PBEsol ΔSCF on r2SCAN+rVV10 geometries gives an O atom (in C3H8AlO2; bonded to C and Al; accepting an H bond from O) of the adsorbed product of the step O-AlMe(OiPr)* + H2O → O-Al(OH)(OiPr)* + CH4 (earlier: AlMe2(OiPr) monomer binds at O-H and loses Me as CH4) on hydroxylated α-Al2O3(0001) surface with 15.3 bridging OH groups per nm² (adsorbate coverage of 0.73 per nm²) (remark: its lab check passed, but had no case like this; the product may have lower forms) a core-level O 1s binding energy (from the vacuum level of the adsorbate-free surface, calibrated to one measured line) of 535.03 eV and a core-level O 1s binding-energy shift (relative to the substrate's own line) of 0.69 eV.